Computed values

Ba2PbV6O18 (space group C222) by N12 → electron band mass 3.01 mₑ
CuInSiS4 (space group I-4), (001)-plane biaxial strain: -1% by r2SCAN meta-GGA → energy relative to the unstrained structure 0.605 meV per atom, average of the two in-plane principal stresses (tension taken as positive) -0.461 GPa